Relaxed structures from a DFT study of an O vacancy holding one H in amorphous In-W-Zn oxide (In:W:Zn = 3:1:2)

They can include metastable forms and reference structures, such as a clean host or a free molecule. Learned potentials proposed many of the starting structures, and made any amorphous part.

A periodic cell (HIn30O94W10Zn20, charge +1), relaxed in r2SCAN:
155
Lattice="12.5461 0 0 0 12.5461 0 0 0 12.5461" pbc="T T T"
O 6.851 1.189 0.009
O 2.484 4.941 0.05
O 11.146 1.537 0.269
O 6.554 3.61 0.344
O 4.27 0.652 0.439
O 11.55 10.702 0.544
O 9.633 8.539 0.561
O 7.503 10.849 0.611
O 1.44 2.042 0.705
In 1.839 8.677 0.839
W 5.309 2.067 0.866
O 12.17 4.421 0.886
Zn 6.37 5.446 0.993
O 7.237 8.192 1.147
O 1.61 10.941 1.067
O 4.626 6.261 1.227
O 4.932 10.448 1.188
O 1.119 6.686 1.349
O 9.474 12.439 1.431
O 4.241 3.271 1.647
In 5.04 8.297 1.616
O 9.254 2.638 1.731
W 10.389 1.237 2.088
Zn 3.448 5.018 2.144
O 12.519 8.891 2.053
O 12.149 0.11 2.17
Zn 9.527 4.472 2.24
In 8.973 7.426 2.205
In 6.209 11.836 2.203
O 7.857 5.632 2.288
W 1.052 2.349 2.393
W 12.335 10.813 2.377
In 3.134 10.961 2.422
O 6.052 1.427 2.458
O 3.116 8.816 2.59
O 11.864 2.58 2.836
O 1.763 3.929 2.771
O 10.572 6.178 2.764
Zn 12.357 7.122 2.905
O 1.906 1.142 3.413
O 4.402 12.091 3.396
O 5.699 7.752 3.542
O 11.082 10.7 3.605
O 1.216 10.871 3.621
O 8.809 8.674 3.847
O 10.175 0.9 3.909
O 3.233 5.799 3.992
O 6.917 11.136 4.06
O 9.21 4.099 4.229
O 5.808 4.173 4.242
Zn 5.924 2.24 4.329
Zn 6.615 9.219 4.315
In 7.467 5.295 4.505
In 3.73 7.848 4.495
Zn 1.607 4.885 4.575
O 0.104 6.126 4.581
In 10.664 5.564 4.902
O 7.57 1.52 4.975
Zn 4.544 5.12 5.284
In 4.833 11.629 5.339
In 2.531 1.199 5.42
O 1.902 8.333 5.409
O 4.744 9.557 5.407
In 11.024 11.999 5.399
O 4.614 1.291 5.484
O 1.648 3.106 5.517
O 8.87 6.541 5.52
In 9.284 2.468 5.566
O 10.968 8.045 5.555
W 9.293 8.664 5.62
In 7.936 12.163 5.65
H 12.397 0.964 5.651
In 1.432 10.241 5.752
O 9.38 10.495 5.813
Zn 12.419 2.531 6.119
O 7.427 8.644 6.112
O 10.973 3.819 6.215
O 2.81 11.764 6.171
O 4.604 6.914 6.317
Zn 0.838 7.066 6.318
O 12.151 10.694 6.482
O 9.683 0.585 6.568
O 1.599 5.272 6.721
O 7.244 4.843 6.812
O 6.28 11.728 6.834
O 4.002 4.239 6.957
In 5.593 8.75 7.176
Zn 4.755 1.637 7.421
O 2.791 1.974 7.51
W 2.278 3.781 7.521
O 6.451 2.384 7.575
Zn 8.079 6.602 7.565
O 9.505 8.113 7.695
O 8.983 2.789 7.825
O 0.409 3.112 8.015
In 4.573 6.037 8.207
O 0.592 7.18 8.249
O 0.99 12.472 8.229
W 7.266 3.749 8.343
O 4.689 10.266 8.344
In 10.715 3.883 8.366
O 6.376 7.262 8.438
Zn 11.249 7.495 8.43
O 1.577 9.867 8.428
In 2.883 11.533 8.494
In 12.194 10.862 8.647
O 4.582 0.279 8.821
In 9.459 0.854 8.836
O 7.239 10.015 8.799
O 10.18 11.428 8.759
W 6.176 11.501 8.831
O 7.465 0.189 8.856
O 8.668 5.23 8.933
O 5.713 4.553 9.056
O 2.465 4.353 9.241
O 11.26 5.641 9.297
In 9.245 9.596 9.254
In 0.416 1.446 9.444
Zn 0.706 5.47 9.49
O 3.634 7.186 9.648
O 11.003 2.188 9.661
In 1.784 8.261 9.706
O 11.276 9.024 9.75
O 7.5 3.109 10.121
Zn 6.675 7.302 10.326
O 12.24 12.08 10.62
O 2.044 1.269 10.709
In 9.648 5.902 10.726
O 3.209 11.285 10.748
O 5.874 11.567 10.695
Zn 4.056 0.66 10.835
O 8.607 7.753 10.764
O 9.032 0.719 11.037
Zn 5.803 4.012 10.973
O 1.403 6.594 11.009
O 0.437 4.093 11.087
O 9.216 10.355 11.308
O 4.481 2.63 11.419
O 6.45 9.05 11.355
O 5.88 5.949 11.458
O 0.95 9.281 11.506
In 2.402 3.116 11.582
In 1.384 11.542 11.645
Zn 7.469 12.227 11.578
In 3.8 6.446 11.683
Zn 4.625 10.228 11.716
Zn 11.382 3.148 11.8
O 9.696 4.2 11.91
In 11.39 8.889 11.902
In 10.57 12.18 11.914
In 8.339 2.603 12.039
O 11.526 6.672 12.005
O 3.685 8.472 12.329
W 7.965 9.288 12.341
W 0.48 5.648 12.504

A periodic cell (HIn30O94W10Zn20, charge +1), relaxed in HSE06:
155
Lattice="12.5461 0 0 0 12.5461 0 0 0 12.5461" pbc="T T T"
O 11.178 1.492 0.268
O 6.588 3.606 0.345
O 4.276 0.684 0.435
O 11.567 10.669 0.517
O 9.622 8.562 0.614
O 7.5 10.842 0.645
O 1.494 2.138 0.66
W 5.317 2.081 0.846
O 12.212 4.417 0.86
In 1.849 8.64 0.894
Zn 6.397 5.44 0.996
O 1.611 10.886 1.073
O 7.233 8.198 1.175
O 4.933 10.451 1.211
O 4.647 6.262 1.259
O 1.081 6.687 1.28
O 9.49 12.439 1.45
O 9.317 2.615 1.736
O 4.293 3.286 1.673
In 5.047 8.304 1.654
O 12.139 0.055 2.144
W 10.428 1.21 2.09
O 12.514 8.875 2.071
Zn 9.451 4.453 2.245
In 8.966 7.429 2.234
In 6.195 11.836 2.232
W 1.128 2.441 2.339
Zn 3.581 5.022 2.281
O 7.845 5.651 2.328
O 6.058 1.411 2.43
W 12.334 10.786 2.364
In 3.138 10.955 2.409
O 3.123 8.817 2.62
O 1.798 4.026 2.746
O 10.546 6.145 2.75
O 11.943 2.547 2.787
Zn 12.315 7.078 2.852
O 1.968 1.224 3.339
O 4.385 12.07 3.409
O 5.678 7.771 3.569
O 11.107 10.682 3.605
O 1.222 10.879 3.593
O 10.229 0.904 3.91
O 8.827 8.671 3.87
O 3.255 5.831 4.066
O 6.906 11.131 4.069
O 9.177 4.074 4.241
Zn 5.953 2.251 4.31
O 5.834 4.201 4.294
Zn 6.639 9.206 4.35
In 3.735 7.88 4.542
Zn 1.607 4.916 4.587
In 7.495 5.311 4.563
O 0.073 6.14 4.567
In 10.677 5.476 4.855
O 7.584 1.494 4.963
Zn 4.59 5.172 5.343
In 4.835 11.627 5.346
In 2.586 1.209 5.355
O 4.766 9.57 5.43
In 10.998 11.978 5.399
O 4.648 1.283 5.469
O 1.678 3.098 5.48
O 8.97 6.547 5.476
O 1.923 8.379 5.464
H 12.466 0.866 5.594
In 9.27 2.448 5.57
O 11 8.153 5.624
W 9.313 8.65 5.637
In 1.415 10.291 5.677
In 7.919 12.147 5.653
O 9.349 10.488 5.811
Zn 12.462 2.447 6.032
O 11.006 3.72 6.127
O 7.435 8.576 6.135
O 2.807 11.776 6.138
Zn 0.802 7.093 6.287
O 4.594 6.957 6.376
O 12.168 10.718 6.48
O 9.669 0.58 6.575
O 1.518 5.238 6.708
O 7.267 4.949 6.836
O 6.275 11.735 6.84
O 3.963 4.312 6.984
In 5.6 8.785 7.189
Zn 4.795 1.626 7.416
O 2.819 1.994 7.448
O 6.437 2.506 7.549
W 2.271 3.772 7.48
Zn 8.014 6.692 7.617
O 9.472 8.126 7.711
O 8.985 2.891 7.817
O 0.405 3.041 7.955
O 0.532 7.173 8.211
O 1.016 12.438 8.224
In 10.848 3.745 8.284
In 4.56 6.08 8.258
W 7.272 3.828 8.364
Zn 11.203 7.485 8.429
O 4.696 10.29 8.355
O 6.303 7.338 8.504
In 2.889 11.519 8.505
O 1.562 9.877 8.563
In 12.196 10.858 8.634
O 7.437 0.228 8.848
O 4.579 0.279 8.826
In 9.441 0.823 8.82
O 7.257 10.064 8.799
O 10.19 11.406 8.765
W 6.176 11.521 8.848
O 5.675 4.566 9.059
O 8.424 5.374 9.083
O 2.388 4.318 9.201
O 11.146 5.561 9.184
In 9.245 9.601 9.29
In 0.438 1.401 9.428
Zn 0.616 5.433 9.402
O 11.015 2.062 9.544
O 3.545 7.115 9.718
In 1.723 8.201 9.694
O 11.258 9.002 9.777
O 7.496 3.1 10.091
Zn 6.759 7.267 10.357
O 2.093 1.403 10.595
O 12.277 12.049 10.625
In 9.644 5.863 10.724
O 5.893 11.55 10.692
Zn 3.985 0.699 10.845
O 8.647 7.767 10.825
O 3.194 11.311 10.784
O 1.176 6.58 10.907
O 9.049 0.699 11.039
Zn 5.825 4.016 10.967
O 0.369 4.098 11.049
O 9.194 10.365 11.331
O 6.475 9.046 11.388
O 4.485 2.675 11.457
In 2.404 3.207 11.472
O 5.912 5.947 11.489
O 0.934 9.178 11.554
In 1.339 11.319 11.624
Zn 7.485 12.21 11.609
In 3.876 6.467 11.733
Zn 4.626 10.246 11.742
Zn 11.399 3.163 11.923
O 9.684 4.154 11.886
In 11.354 8.83 11.916
In 10.598 12.171 11.904
In 8.336 2.579 11.996
O 11.425 6.629 12.028
O 2.466 5.024 12.449
W 0.457 5.659 12.432
O 3.69 8.468 12.376
W 7.967 9.29 12.376
O 6.841 1.204 12.523

A periodic cell (In30O95W10Zn20), relaxed in r2SCAN:
155
Lattice="12.5461 0 0 0 12.5461 0 0 0 12.5461" pbc="T T T"
O 6.848 1.167 0.021
O 11.137 1.545 0.213
O 6.553 3.601 0.307
O 4.238 0.659 0.425
O 9.617 8.526 0.53
O 11.534 10.691 0.544
O 7.518 10.851 0.543
O 1.453 2.104 0.618
W 5.29 2.064 0.843
O 12.155 4.45 0.835
In 1.833 8.705 0.821
Zn 6.368 5.446 0.946
O 1.605 10.966 1.027
O 7.224 8.2 1.103
O 4.944 10.474 1.119
O 4.63 6.28 1.195
O 1.113 6.707 1.295
O 9.487 12.456 1.409
O 4.238 3.293 1.6
In 5.032 8.326 1.574
O 9.267 2.662 1.676
O 12.142 0.118 2.13
W 10.402 1.26 2.074
Zn 3.451 5.037 2.106
O 12.531 8.905 2.072
In 6.263 11.841 2.149
Zn 9.531 4.481 2.225
In 8.946 7.428 2.177
W 1.097 2.38 2.316
O 7.841 5.628 2.253
O 6.014 1.436 2.443
W 12.338 10.828 2.372
In 3.149 11.027 2.353
O 3.125 8.861 2.548
O 1.763 3.983 2.703
O 10.554 6.191 2.744
O 11.897 2.572 2.759
Zn 12.355 7.116 2.876
O 2.028 1.196 3.276
O 4.499 12.002 3.374
O 5.698 7.785 3.498
O 11.11 10.744 3.625
O 1.242 10.905 3.591
O 8.835 8.672 3.817
O 10.124 0.975 3.872
O 3.245 5.831 3.949
O 7.056 11.122 3.945
O 5.761 4.142 4.216
O 9.197 4.11 4.196
Zn 5.801 2.193 4.338
Zn 6.587 9.272 4.266
Zn 1.62 4.91 4.521
In 7.425 5.257 4.462
O 0.099 6.112 4.548
In 3.733 7.874 4.456
In 10.619 5.64 4.899
O 7.487 1.53 4.989
Zn 4.512 5.112 5.263
O 1.892 8.33 5.348
In 2.219 1.114 5.436
O 4.401 1.285 5.429
O 4.764 9.575 5.37
In 4.744 11.664 5.362
In 11.139 12.053 5.437
O 0.105 0.921 5.544
In 9.241 2.468 5.514
O 1.666 3.212 5.514
O 8.762 6.532 5.5
O 10.91 7.922 5.54
W 9.261 8.669 5.598
In 7.96 12.15 5.562
In 1.383 10.223 5.727
O 9.405 10.477 5.798
Zn 12.362 2.711 6.044
O 7.411 8.687 6.061
O 10.887 3.912 6.221
O 2.775 11.694 6.197
O 4.593 6.913 6.287
Zn 0.824 7.072 6.27
O 9.678 0.588 6.507
O 12.097 10.557 6.499
O 1.719 5.368 6.729
O 7.201 4.78 6.783
O 6.282 11.734 6.76
O 4.041 4.191 6.944
In 5.589 8.745 7.141
Zn 4.619 1.657 7.335
O 2.669 1.972 7.503
W 2.281 3.808 7.479
Zn 8.06 6.548 7.521
O 6.333 2.352 7.587
O 9.461 8.104 7.668
O 8.917 2.757 7.776
O 0.387 3.264 8.018
In 4.552 6.021 8.174
O 0.551 7.173 8.195
W 7.216 3.691 8.308
O 4.686 10.257 8.3
O 0.98 12.418 8.253
In 10.616 3.912 8.356
O 6.372 7.247 8.39
Zn 11.217 7.494 8.38
O 1.574 9.834 8.431
In 2.871 11.494 8.473
In 12.179 10.827 8.639
O 4.559 0.271 8.748
O 7.218 10.029 8.745
O 10.162 11.413 8.704
O 7.462 0.196 8.798
In 9.462 0.834 8.781
W 6.161 11.527 8.759
O 8.662 5.194 8.895
O 5.717 4.572 9.052
O 2.508 4.343 9.229
In 9.223 9.6 9.203
In 0.42 1.488 9.326
O 11.223 5.662 9.277
Zn 0.668 5.421 9.403
O 10.988 2.165 9.547
O 3.632 7.18 9.626
In 1.755 8.225 9.671
O 11.255 9.014 9.713
O 7.481 3.071 10.092
Zn 6.658 7.3 10.277
O 2.022 1.301 10.63
O 5.861 11.588 10.631
O 12.203 12.06 10.598
In 9.626 5.909 10.696
O 8.583 7.75 10.732
O 3.201 11.308 10.726
Zn 4.024 0.677 10.782
Zn 5.808 4.003 10.949
O 1.346 6.576 10.929
O 9.017 0.706 10.998
O 0.413 4.109 11.04
O 6.441 9.057 11.304
O 9.239 10.326 11.268
O 4.478 2.616 11.377
O 5.895 5.951 11.437
In 2.402 3.166 11.457
O 0.934 9.275 11.484
Zn 7.444 12.237 11.524
In 1.358 11.546 11.594
In 3.816 6.457 11.655
Zn 4.626 10.245 11.669
Zn 11.395 3.169 11.809
O 9.686 4.192 11.847
In 11.367 8.909 11.864
In 10.559 12.188 11.91
In 8.341 2.585 12.016
O 11.503 6.696 11.984
O 3.673 8.482 12.29
W 7.964 9.278 12.288
W 0.469 5.677 12.445
O 2.487 4.969 12.525

A periodic cell (HIn30O94W10Zn20, net moment 1 μB), relaxed in r2SCAN:
155
Lattice="12.5461 0 0 0 12.5461 0 0 0 12.5461" pbc="T T T"
O 2.606 4.916 -0.001
O 11.107 1.526 0.205
O 6.639 3.585 0.317
O 4.258 0.66 0.42
O 9.581 8.509 0.541
O 11.442 10.667 0.498
O 1.481 1.694 0.649
In 1.839 8.701 0.733
O 7.423 10.763 0.719
W 5.358 2.036 0.828
O 12.371 4.272 0.823
O 1.573 10.965 0.998
Zn 6.425 5.367 1.096
O 7.197 8.062 1.115
O 4.703 6.222 1.196
O 4.828 10.425 1.178
O 1.209 6.633 1.271
O 9.394 12.438 1.311
O 4.336 3.275 1.601
In 5.001 8.277 1.581
O 9.274 2.642 1.738
O 12.489 8.836 1.925
W 10.35 1.162 2.041
Zn 3.443 4.986 2.039
O 12.094 0.068 2.106
In 8.953 7.385 2.212
In 6.1 11.79 2.196
W 1.005 2.216 2.307
W 12.247 10.741 2.306
O 6.051 1.37 2.436
Zn 9.643 4.417 2.371
O 7.924 5.541 2.38
O 3.034 8.749 2.542
In 3.016 10.878 2.466
O 1.812 3.754 2.683
O 11.844 2.535 2.757
O 10.601 6.188 2.778
Zn 12.443 7.067 2.819
O 4.293 12.06 3.372
O 1.736 1.088 3.484
O 5.599 7.777 3.515
O 10.97 10.609 3.488
O 1.099 10.769 3.596
O 10.098 0.829 3.835
O 8.665 8.66 3.82
O 3.262 5.739 3.909
O 6.81 11.131 4.064
O 5.853 4.115 4.187
Zn 5.894 2.18 4.316
Zn 6.529 9.211 4.299
O 9.438 4.085 4.4
Zn 1.654 4.81 4.458
O 0.228 6.118 4.506
In 3.658 7.817 4.472
In 7.559 5.116 4.578
O 7.575 1.523 4.956
In 10.702 5.812 4.967
Zn 4.595 5.107 5.21
In 4.729 11.616 5.327
O 4.507 1.275 5.425
O 10.857 8.015 5.402
O 4.654 9.542 5.406
In 2.381 1.19 5.489
In 9.428 2.278 5.475
O 8.743 6.566 5.528
O 1.891 8.328 5.455
In 11.06 11.829 5.479
O 1.598 3.176 5.594
W 9.179 8.648 5.595
In 7.875 12.137 5.61
H 11.389 2.105 5.804
In 1.329 10.22 5.815
O 9.317 10.464 5.763
O 7.337 8.691 6.114
O 2.732 11.743 6.188
Zn 12.324 3.287 6.3
O 4.579 6.861 6.29
Zn 0.881 6.965 6.312
O 9.608 0.421 6.586
O 11.288 4.861 6.701
O 12.048 10.442 6.687
O 4.173 4.081 6.85
O 7.195 4.817 6.793
O 1.938 5.368 6.82
O 6.21 11.72 6.811
In 5.494 8.731 7.161
Zn 4.732 1.592 7.341
O 2.757 1.937 7.509
O 6.445 2.299 7.542
O 8.993 2.836 7.629
W 2.474 3.795 7.555
Zn 8.04 6.597 7.55
O 9.471 8.142 7.665
O 0.59 3.415 8.193
In 4.564 5.99 8.189
O 0.523 7.11 8.22
O 0.943 12.5 8.186
W 7.239 3.68 8.282
O 6.334 7.254 8.405
Zn 11.196 7.489 8.445
O 4.671 10.249 8.384
In 10.454 4.104 8.462
O 1.6 9.853 8.524
In 2.845 11.542 8.595
O 7.487 0.154 8.803
O 4.586 0.271 8.775
In 9.465 0.888 8.768
O 7.237 9.997 8.789
In 12.252 10.856 8.819
W 6.182 11.484 8.796
O 8.601 5.24 8.95
O 5.733 4.506 9.025
O 10.253 11.488 8.992
In 0.402 1.543 9.35
O 2.875 4.248 9.276
Zn 0.54 5.302 9.331
In 9.246 9.63 9.264
O 10.98 2.264 9.47
O 11.144 5.768 9.509
O 3.63 7.151 9.641
In 1.73 8.146 9.691
O 11.213 9.014 9.81
O 7.58 3.036 10.036
Zn 6.633 7.358 10.285
O 2.119 1.402 10.556
O 5.883 11.611 10.672
O 12.426 12.215 10.714
Zn 4.28 0.674 10.768
In 9.527 5.941 10.832
O 8.545 7.787 10.77
O 3.179 11.439 10.836
O 1.335 6.363 10.863
O 9.059 0.74 10.979
O 0.483 4.002 11.005
Zn 5.921 4.009 10.955
In 2.546 3.239 11.34
O 9.023 10.422 11.305
O 4.603 2.601 11.374
O 5.961 5.929 11.402
O 6.374 9.06 11.374
O 0.89 8.999 11.472
Zn 7.551 12.156 11.562
In 3.91 6.423 11.659
Zn 4.541 10.269 11.709
Zn 11.437 3.167 11.836
In 10.621 12.172 11.781
O 9.716 4.175 11.875
In 1.595 12.317 11.931
In 8.406 2.55 12.029
In 11.404 8.812 11.96
O 11.522 6.597 12.154
O 3.707 8.436 12.283
W 0.523 5.622 12.429
W 7.893 9.261 12.367
O 6.876 1.142 12.514

A periodic cell (HIn30O94W10Zn20, net moment 1 μB), relaxed in HSE06:
155
Lattice="12.5461 0 0 0 12.5461 0 0 0 12.5461" pbc="T T T"
O 11.145 1.519 0.207
O 6.651 3.587 0.304
O 4.282 0.677 0.412
O 11.444 10.668 0.499
O 9.578 8.517 0.554
O 1.488 1.622 0.712
In 1.833 8.706 0.745
O 7.434 10.767 0.718
W 5.375 2.041 0.811
O 12.349 4.331 0.826
O 1.575 10.969 0.99
Zn 6.421 5.351 1.115
O 7.201 8.089 1.13
O 4.71 6.232 1.202
O 1.198 6.646 1.244
O 4.839 10.428 1.187
O 9.41 12.462 1.302
O 4.37 3.279 1.589
In 4.997 8.283 1.586
O 9.306 2.657 1.698
O 12.495 8.847 1.936
W 10.357 1.178 2.037
Zn 3.447 4.983 2.033
O 12.086 0.063 2.12
In 8.947 7.397 2.219
In 6.099 11.781 2.212
W 1.017 2.163 2.342
W 12.238 10.74 2.304
O 6.061 1.355 2.405
Zn 9.625 4.421 2.391
O 7.923 5.559 2.396
In 3.017 10.882 2.446
O 3.033 8.765 2.539
O 11.861 2.527 2.738
O 1.826 3.699 2.684
O 10.583 6.203 2.798
Zn 12.424 7.059 2.805
O 4.295 12.026 3.38
O 1.715 1.056 3.546
O 5.572 7.799 3.514
O 10.97 10.597 3.467
O 1.097 10.772 3.574
O 10.073 0.877 3.804
O 8.668 8.643 3.841
O 3.255 5.747 3.909
O 6.817 11.125 4.06
O 5.872 4.126 4.209
Zn 5.906 2.182 4.307
Zn 6.535 9.204 4.315
O 9.437 4.079 4.41
Zn 1.646 4.807 4.444
O 0.22 6.119 4.507
In 3.656 7.829 4.472
In 7.577 5.109 4.592
O 7.576 1.511 4.959
In 10.705 5.807 4.976
Zn 4.599 5.13 5.205
In 4.722 11.604 5.334
O 4.516 1.258 5.418
O 10.846 8.01 5.428
O 4.667 9.542 5.415
In 2.409 1.196 5.508
In 9.421 2.266 5.473
O 8.753 6.56 5.533
O 1.906 8.362 5.455
In 11.06 11.802 5.543
O 1.605 3.173 5.602
W 9.177 8.634 5.607
In 7.863 12.129 5.602
In 1.315 10.252 5.739
H 11.38 2.068 5.803
O 9.312 10.443 5.767
O 7.34 8.669 6.123
O 2.723 11.74 6.174
Zn 12.328 3.261 6.311
O 4.561 6.875 6.312
Zn 0.898 6.992 6.305
O 9.584 0.407 6.574
O 11.261 4.816 6.686
O 12.09 10.421 6.712
O 4.158 4.108 6.842
O 7.2 4.824 6.795
O 1.911 5.362 6.829
O 6.207 11.728 6.81
In 5.496 8.729 7.158
Zn 4.74 1.557 7.34
O 2.771 1.95 7.502
O 6.421 2.327 7.548
W 2.481 3.803 7.535
O 8.964 2.829 7.617
Zn 8.03 6.605 7.562
O 9.461 8.151 7.675
O 0.612 3.408 8.198
In 4.562 6.012 8.209
O 0.515 7.129 8.209
O 0.973 12.488 8.219
W 7.233 3.69 8.272
In 10.427 4.084 8.444
O 6.323 7.272 8.417
O 4.688 10.248 8.376
Zn 11.194 7.499 8.456
O 1.604 9.858 8.625
In 2.854 11.515 8.615
O 7.477 0.153 8.8
O 4.579 0.25 8.781
In 9.465 0.86 8.751
O 7.251 10.018 8.787
In 12.271 10.854 8.836
W 6.186 11.48 8.797
O 8.596 5.232 8.944
O 10.268 11.471 8.941
O 5.738 4.527 9.006
In 0.408 1.54 9.339
O 2.882 4.248 9.251
Zn 0.517 5.289 9.299
In 9.256 9.645 9.262
O 10.987 2.223 9.362
O 11.129 5.745 9.474
O 3.606 7.137 9.659
In 1.71 8.123 9.706
O 11.201 9.018 9.826
O 7.569 3.047 10.018
Zn 6.652 7.35 10.297
O 2.081 1.438 10.592
O 5.893 11.598 10.657
O 12.419 12.203 10.72
Zn 4.263 0.696 10.763
In 9.543 5.933 10.813
O 1.298 6.34 10.827
O 8.554 7.757 10.8
Zn 5.923 4.013 10.941
O 3.177 11.471 10.854
O 9.083 0.734 10.969
O 0.478 4.008 11.029
In 2.556 3.293 11.282
O 9.019 10.408 11.299
O 4.59 2.62 11.371
O 5.935 5.928 11.389
O 6.4 9.058 11.386
O 0.875 8.952 11.498
Zn 7.561 12.16 11.557
In 3.921 6.446 11.675
Zn 4.535 10.29 11.726
O 9.715 4.158 11.816
In 10.637 12.193 11.807
Zn 11.448 3.19 11.904
In 1.58 12.325 11.93
In 8.404 2.554 11.989
In 11.393 8.818 11.963
O 11.518 6.605 12.132
O 3.705 8.446 12.301
W 0.516 5.64 12.407
W 7.9 9.268 12.377
O 6.877 1.168 12.472
O 2.606 4.943 12.518

A periodic cell (HIn30O94W10Zn20, charge -1), relaxed in r2SCAN:
155
Lattice="12.5461 0 0 0 12.5461 0 0 0 12.5461" pbc="T T T"
O 11.14 1.635 0.326
O 6.565 3.547 0.315
O 1.488 1.946 0.435
O 4.023 0.673 0.474
O 9.559 8.517 0.534
O 11.369 10.638 0.519
O 7.486 10.798 0.53
In 1.826 8.822 0.663
W 5.229 1.982 0.8
O 0.006 4.233 0.911
O 1.618 11.051 0.909
Zn 6.368 5.394 0.963
O 7.159 8.203 1.117
O 4.88 10.499 1.071
O 4.663 6.305 1.189
O 1.213 6.698 1.176
O 9.379 12.502 1.51
O 4.291 3.293 1.562
In 4.982 8.364 1.583
O 9.187 2.651 1.687
O 12.494 8.831 1.813
O 11.994 0.045 2.133
W 10.357 1.273 2.146
W 1.09 2.522 2.115
Zn 3.505 5.071 2.1
In 6.269 11.739 2.141
Zn 9.42 4.467 2.187
In 8.901 7.426 2.184
O 7.794 5.644 2.308
W 12.207 10.766 2.325
O 5.962 1.332 2.389
In 3.074 11.036 2.357
O 3.052 8.88 2.502
O 1.875 4.025 2.667
O 10.545 6.139 2.661
Zn 12.368 7.076 2.719
O 11.989 2.549 2.834
O 1.995 1.336 3.096
O 4.516 11.852 3.423
O 5.58 7.829 3.519
O 10.981 10.471 3.472
O 1.136 10.846 3.504
O 10.121 1.189 3.926
O 3.223 5.918 3.931
O 9.01 8.585 3.88
O 7.181 10.983 3.856
O 9.168 4.05 4.188
O 5.767 4.154 4.198
Zn 5.843 2.194 4.268
Zn 6.556 9.221 4.333
Zn 1.615 4.968 4.488
O 0.097 6.179 4.464
In 3.61 7.98 4.5
In 7.466 5.207 4.567
In 10.682 5.495 4.792
O 7.485 1.471 4.909
H 0.421 0.919 5.117
Zn 4.519 5.187 5.203
In 2.285 1.201 5.292
O 4.393 1.314 5.365
O 1.793 8.547 5.44
O 4.789 9.576 5.436
In 4.642 11.653 5.444
In 8.028 12.057 5.412
O 1.553 3.286 5.504
O 8.938 6.457 5.549
In 9.228 2.385 5.551
W 9.346 8.571 5.663
In 0.963 10.409 5.686
Zn 12.335 2.378 5.783
O 11.067 8.01 5.785
O 7.433 8.535 6.039
O 9.467 10.342 6.017
O 11.013 3.793 6.053
O 2.648 11.724 6.154
O 4.535 6.903 6.309
Zn 0.745 7.177 6.252
O 9.489 0.431 6.554
O 1.865 5.492 6.669
O 6.319 11.761 6.685
In 11.331 11.886 6.667
O 4.068 4.071 6.804
O 7.243 4.777 6.785
In 5.606 8.703 7.17
Zn 4.604 1.839 7.25
O 11.688 1.399 7.362
O 2.519 1.986 7.425
W 2.278 3.878 7.406
O 6.411 2.334 7.561
Zn 8.033 6.554 7.557
O 9.01 2.82 7.787
O 9.411 8.066 7.775
O 0.501 3.636 8.205
In 10.869 3.73 8.188
In 4.525 5.926 8.168
O 0.464 7.088 8.206
O 4.724 10.262 8.301
W 7.248 3.691 8.35
O 6.311 7.193 8.398
Zn 11.149 7.448 8.447
O 0.926 12.133 8.387
O 4.606 0.291 8.545
O 1.593 9.706 8.526
In 2.891 11.397 8.454
O 7.255 10.032 8.624
W 6.243 11.57 8.637
O 10.547 11.443 8.7
O 7.623 0.142 8.791
In 9.599 0.917 8.817
O 5.657 4.438 9.031
In 0.433 1.457 9.07
O 2.801 4.347 9.139
O 8.342 5.281 9.053
In 9.285 9.73 9.12
O 11.022 5.561 9.211
Zn 0.497 5.363 9.362
O 3.691 7.125 9.644
In 1.811 8.047 9.644
In 12.517 10.638 9.582
O 11.065 2.27 9.774
O 11.14 8.952 9.872
O 7.534 2.981 10.089
Zn 6.674 7.211 10.258
O 2.099 1.465 10.361
Zn 4.271 0.719 10.504
O 5.879 11.656 10.516
In 9.526 5.792 10.715
O 3.207 11.508 10.731
O 1.323 6.436 10.871
O 8.51 7.651 10.879
O 12.441 12.256 10.938
O 9.093 0.688 11.04
Zn 5.874 3.952 10.953
O 0.425 4.095 11.012
O 9.003 10.369 11.132
In 2.509 3.297 11.167
O 4.546 2.524 11.314
O 6.361 9.022 11.274
O 0.818 9.129 11.341
O 5.928 5.873 11.439
Zn 7.516 12.139 11.498
Zn 11.363 3.083 11.623
Zn 4.574 10.324 11.615
In 3.891 6.458 11.671
In 1.76 12.525 11.945
O 9.678 4.159 11.956
In 11.38 8.738 12.049
In 10.647 12.276 12.032
In 8.335 2.525 12.085
O 11.483 6.505 12.075
O 3.665 8.499 12.223
W 7.902 9.208 12.227
O 2.609 4.92 12.442
W 0.521 5.591 12.415
O 6.752 1.09 12.482
